| compound | case | theory | remark | bond cleavage energy at 0 K [eV] |
|---|---|---|---|---|
| bond scission in a free GaBr3(CO) molecule to form GaBr3 and CO | - | PBE0-D3(BJ)//ωB97X-D3(BJ) | not checked against measurements | 0.30 |
| bond scission in a free Rh(CO)4 molecule to form Rh(CO)3 and CO | - | B2GP-PLYP-D3(BJ)//ωB97X-D3(BJ) | not checked against measurements | 1.05 |
| the gas-phase dissociation FeBr(CO)3 → FeBr(CO)2 + CO | - | ωB97M-V//ωB97X-D3(BJ) | not checked against measurements; a ground state's spin is unsure | 0.54 |
| the gas-phase dissociation BMe3(NMe3) → BMe2(NMe3) + CH3 | - | ωB97M-V//ωB97X-D3(BJ) | not checked against measurements | 4.14 |
| the gas-phase dissociation PCl2(NEtMe) → PCl(NEtMe) + Cl | - | r²SCAN-D4//ωB97X-D3(BJ) | not checked against measurements | 3.45 |
| the gas-phase dissociation Ta(NtBu)(NMe2) → Ta(NtBu) + NMe2 | - | B2GP-PLYP-D3(BJ)//ωB97X-D3(BJ) | not checked against measurements | 3.85 |
| gas-phase dissociation GaCl2(NMe2) → GaCl2 + NMe2 | - | ωB97M-V//ωB97X-D3(BJ) | not checked against measurements | 3.13 |
| the gas-phase dissociation CoBr(CO)3 → CoBr(CO)2 + CO | - | r²SCAN-D4//ωB97X-D3(BJ) | not checked against measurements; a ground state's spin is unsure | 1.25 |
| WCl4(NH2) + Cl channel of gas-phase WCl5(NH2) dissociation | - | PBE0-D3(BJ)//ωB97X-D3(BJ) | not checked against measurements | 1.95 |
| the gas-phase dissociation InEt(hmds) → In(hmds) + C2H5 | hmds: bis(trimethylsilyl)amido | ωB97M-V//ωB97X-D3(BJ) | not checked against measurements | 0.56 |
| CH3CFCH3 + F channel of gas-phase CH3CF2CH3 dissociation | parent molecule: 2,2-difluoropropane | r²SCAN-D4//ωB97X-D3(BJ) | not checked against measurements | 5.03 |
| gas-phase dissociation HfCl4(py) → HfCl3(py) + Cl | py: pyridine | ωB97M-V//ωB97X-D3(BJ) | not checked against measurements | 4.79 |